bare GaSb(110) slab, etch step CH3F(g) → CH3 (on 1 Sb) + F (on 1 Ga) (CH3F breaking its C-F bond), 1.58 nm² cell
functional: r2SCAN+rVV10
remark: charges from the smooth valence density
QTAIM charge of the reacting Ga atom in the transition state: 0.62 e
QTAIM charge of the reacting C atom in the transition state: 0.04 e
QTAIM charge of the reacting F atom in the transition state: -0.66 e